CsKSe (#166) by PET-OMat-S (machine-learned potential) => bulk modulus 12 GPa
BaZn3Al (I4mm) by PET-OMat-S (machine-learned potential) => bulk modulus 41 GPa